- B₂H₆/GaN(0001) with OH and H₂O on the top-layer Ga atoms in a 3:1 ratio, coverage 0.95 per nm², reacted: split into B2OH6 (with OH from the surface, unbound) and H (on Ga), 1 B-H bond opened: RPBE-D3//r²SCAN+rVV10 (remark: not checked against measurements; the slab has an unscreened polarization field; the surface is metastable, as it has a lower form; other products may be lower) reaction energy for chemisorption from the gas, with reaction at the surface (negative = exothermic) -0.74 eV